First-principles data

1. MgC2 in P42/mnm, +0.75% biaxial strain in the (110) plane: GW (G0W0 from r2SCAN) computed bandgap 4.7 eV
2. Cs3RhH6 in Fm-3m: evGW@r2SCAN computed bandgap 5.1 eV
3. Mg2Sn4Se5Te in P3m1: LAK (remark: doubtful: the gap is so narrow that the bands may be crossed or inverted) computed bandgap 0.1 eV
4. SrMg3PbN4 in Cm, +1.5% uniaxial strain along [001]: HSE06 computed bandgap 1.3 eV